Calculated properties

Formula & Symmetry & System & Theory & Remark & Result \\
\hline
BiCuS$_{3}$Sr & P2$_{1}$/m, #11 & (010) surface, 7.9 Å thin film & DFT-PBEsol & - & conduction band minimum below the vacuum level 3.4 eV \\
In$_{2}$Sn$_{5}$ & Immm, #71 & (100) surface, 5.0 Å thin film & GAM & doubtful: it includes the strain energy of another functional's geometry & surface energy per unit area 0.3 J m⁻² \\
Pd$_{4}$Sc$_{5}$Si$_{6}$ & C2/m, #12 & neutral Si vacancy (V$_\text{Si}$) (next to 2 Pd, 6 Sc and 1 Si), simulation box of 30 atoms & OFR2 & - & density of states within about 0.4 eV of the Fermi energy 0.455 states/eV per atom \\
BaEuFe$_{2}$O$_{5}$ & P4/mmm, #123 & neutral O self-interstitial (O$_\text{i}$), pure-element reservoirs, 36-atom supercell & DFT-PBEsol & not the ground state & formation energy E$_{f}$ -2.4 eV \\
ordered In$_{0.125}$Ga$_{0.875}$ & I4/mmm, #139 & - & DFT (r2SCAN) & - & volume 19 Å³/atom \\
magnesium orthogermanate (Mg$_{2}$GeO$_{4}$) & R$\bar{3}$, #148 & neutral Mg vacancy (V$_\text{Mg}$) (site 2 of 2), pure-element reservoirs, 42-atom supercell & BEEF-vdW & doubtful: it includes the strain energy of another functional's geometry & formation energy E$_{f}$ 8.5 eV \\
AlC$_{2}$SiTi$_{4}$ & P$\bar{6}$m2, #187 & neutral C self-interstitial (C$_\text{i}$), simulation box of 32 atoms & DFT (r2SCAN) & - & density of states within about 0.4 eV of the Fermi energy 0.416 states/eV per atom \\
LiMgPdSn-type CoFeSnTi & - & (110) surface, 4.2 Å thin film & r2SCAN+rVV10 & doubtful & density of states within about 0.2 eV of the Fermi energy 0.824 states/eV per atom; spin polarization near the Fermi level -32.28 %; highest spin moment of any atom 2.709 μB \\